DFT results

Task: estimate the r²SCAN with HSE06's shift result for amorphous As34Ge30Te36 (remark: a learned potential made the glass; this method failed a lab check: Tauc gap, between like materials).
Answer: computed optical gap E_opt from Tauc extrapolation 0.656 eV

Q: What does r²SCAN with HSE06's shift give for a-(La2O3)0.61(Al2O3)0.39 (remark: a learned potential made the glass)?
A: The computed optical gap E_opt from Tauc extrapolation is 5.33 eV and the refractive index at a wavelength of 633 nm is 1.938.